cobalt vanadium antimonide Co₂VSb (space group Fm3̄m, #225); DFT (r2SCAN); formation energy: 0.0 eV per atom
potassium strontium oxide K₅Sr₂O₂ (space group P4/mmm, #123); BEEF-vdW; formation energy: -1.2 eV per atom